Calculated properties

When BaCaCd4As4 [Cmmm] is calculated with PBEsol, the spectral reflectance at 589 nm is 44.72 %, the real refractive index (589 nm) is 4.160, the imaginary refractive index (589 nm) is 1.864, the real refractive index (193 nm) is 0.788 and the imaginary refractive index (193 nm) is 2.044.